Calculated properties

Calculations on one S atom on free-standing graphene with a single C vacancy whose 3 rim atoms are replaced by N (where it lands) with RPBE-D3(0) on r²SCAN+rVV10 geometries yield a magnetic moment from the integrated net spin density of 0.99 μ_B. Calculations on interstitial C near the interface of SiO2 on the polar faces of 4H-SiC (model 3) (5.0 Å into the amorphous SiO2 from interface 2, the C face, (000-1), of 4H-SiC against SiO2, bonded to 1 O + 1 Si at charge +2, bonded to 1 O + 2 Si at charge -2) with HSE06 (remark: one site in one model; the defect moves or rebonds away from this site) yield a spin-only total magnetic moment of the supercell, charge state -2 of 0.00 μ_B, a d(C–O), shortest bond of the C atom, q = -2 of 1.480 Å and an intrinsic atomic orbital (IAO) partial charge of C in charge state -2 of -0.84 e. Calculations on O-deficient site (V_O) with added H close to the a-HfO2/a-SiO2 interface (depth in a-SiO2 = 1.5 Å, relative to interface 1) with HSE06 (remark: one site in one model; the passivant doesn't stay bonded at the defect; its depth differs with its charge) yield a spin-only total magnetic moment of the supercell, charge state +3 of 0.00 μ_B, a d(H–O), shortest bond of the H atom, q = +3 of 0.965 Å and an intrinsic atomic orbital (IAO) partial charge of H in charge state +3 of 0.42 e. With HSE06, we obtain for a Si vacancy near the interface of SiO2 on relaxed Si0.75Ge0.25(001) (3.8 Å into the Si0.75Ge0.25 from interface 1, at a site bonded to 1 Ge + 3 Si) (remark: one site in one model; the carrier is trapped on other atoms nearby; its rebonding leaves an atom further out short of a bond; the defect moves or rebonds away from this site) a spin-only total magnetic moment of the supercell, charge state -2 of 0.00 μ_B and a shortest interatomic distance across the vacant site, Si-Ge, for charge state q = -2 of 2.33 Å. With HSE06, we obtain for substitutional In on an Hf site near the amorphous HfO2/amorphous InGaZn4O7 interface (2.0 Å deep in the a-HfO2 layer measured from interface 2, bonded to 8 O) (remark: one site in one model) a spin-only total magnetic moment of the supercell, charge state 0 of 1 μ_B, a d(In–O), shortest bond of the In atom, q = 0 of 2.059 Å, an intrinsic atomic orbital (IAO) partial charge of In in charge state 0 of 1.12 e and a Hirshfeld spin population of the most spin-polarized atom, O, charge state 0 of 0.85 μ_B. With HSE06, we obtain for the S-decorated V_O near the interface of HfO2/SiO2/Si(001) (0.1 Å from the upper (001) face of Si, interface 1, into amorphous SiO2) (remark: one site in one model; the defect moves or rebonds away from this site) a spin-only total magnetic moment of the supercell, charge state +2 of 0.00 μ_B, a d(S–Si), shortest bond of the S atom, q = +2 of 2.041 Å and an intrinsic atomic orbital (IAO) partial charge of S in charge state +2 of -0.35 e. Calculations on Mn on W's site beside O on Se's site in free-standing monolayer 2H-WSe2 with HSE06 (remark: may be a broken-symmetry spin state; such sites, shapes and spins missed their lab check) yield a total magnetic moment (spin only) in charge state 0 of 1 μ_B, a total magnetic moment (spin only) in charge state -1 of 2 μ_B and a total magnetic moment (spin only) in charge state -2 of 3 μ_B. Calculations on an O vacancy with added N near the interface of orthorhombic Hf0.5Zr0.5O2(100) on amorphous Al2O3 (0.7 Å into the amorphous Al2O3 from interface 1) with HSE06 (remark: one site in one model) yield a spin-only total magnetic moment of the supercell, charge state -1 of 0.00 μ_B, a d(N–Al), shortest bond of the N atom, q = -1 of 1.846 Å and an intrinsic atomic orbital (IAO) partial charge of N in charge state -1 of -1.07 e. Calculations on extra O atom at an interstitial site near the amorphous HfO2/amorphous In2O3 interface (in amorphous HfO2, 3.0 Å away from interface 2, relaxed coordination 3 × Hf + 1 × O in charge state 0 and 3 × Hf in charge state -2) with HSE06 (remark: one site in one model) yield a spin-only total magnetic moment of the supercell, charge state 0 of 0.00 μ_B, a shortest bond length of the O atom, to O, charge state 0 of 1.441 Å and an intrinsic atomic orbital (IAO) partial charge of O in charge state 0 of -0.44 e. Calculations on a V_N–O pair near the SiO2/Al0.25Ga0.75N heterointerface on the polar faces (in the Al0.25Ga0.75N layer, 1.3 Å from its metal-polar (0001) boundary with SiO2 (interface 1)) with HSE06 (remark: one site in one model) yield a spin-only total magnetic moment of the supercell, charge state 0 of 1 μ_B, a d(O–Al), shortest bond of the O atom, q = 0 of 1.897 Å, an intrinsic atomic orbital (IAO) partial charge of O in charge state 0 of -0.75 e and a Hirshfeld spin population of the most spin-polarized atom, Ga, charge state 0 of 0.54 μ_B. Calculations on one F atom on freestanding O-doped porous graphene (one C₆ ring removed, O substituting for the 6 rim atoms) (position: landing site) with HSE06-D3(BJ) on r²SCAN+rVV10 geometries yield a magnetic moment from the integrated net spin density of 1 μ_B. With HSE06, we obtain for an In dangling bond (backed by two P and one O) with Si in place of the In near the interface of Al2O3 on In-terminated InP(001) (depth 0.4 Å in InP from interface 1, upper cation-terminated InP(001)/Al2O3 interface) (remark: one site in one model) a spin-only total magnetic moment of the supercell, charge state 0 of 0.00 μ_B, a d(Si–O), shortest bond of the Si atom, q = 0 of 1.711 Å and an intrinsic atomic orbital (IAO) partial charge of Si in charge state 0 of 0.55 e. Calculations on C_O-H complex near the a-Al2O3/a-In3GaZn2O8 interface (depth in a-In3GaZn2O8 = 2.3 Å, relative to interface 1) with HSE06 (remark: one site in one model; its depth differs with its charge) yield a spin-only total magnetic moment of the supercell, charge state +1 of 0.00 μ_B. Calculations on N replacing one Si atom near the interface of the Si4O5N2/Si(001) stack after H addition (Si side of interface 1, d = 7.3 Å) with HSE06 (remark: one site in one model; the passivant doesn't stay bonded at the defect) yield a spin-only total magnetic moment of the supercell, charge state 0 of 0.00 μ_B. With HSE06, we obtain for an As dangling bond backed by one each of As, Ga and In, with Se in the As position, near the interface of Al2O3 on As-terminated In0.5Ga0.5As(001) (top interface Al2O3/In0.5Ga0.5As(001) with As termination, no. 1, 0.9 Å on the In0.5Ga0.5As side) (remark: one site in one model) a spin-only total magnetic moment of the supercell, charge state -2 of 0.00 μ_B, a d(Se–Ga), shortest bond of the Se atom, q = -2 of 2.407 Å and an intrinsic atomic orbital (IAO) partial charge of Se in charge state -2 of -0.34 e. With HSE06, we obtain for Ti_Al-H complex near the a-Al2O3/a-InGaZnO4 interface (depth in a-Al2O3 = 1.3 Å, relative to interface 1) (remark: one site in one model) a spin-only total magnetic moment of the supercell, charge state 0 of 0.00 μ_B.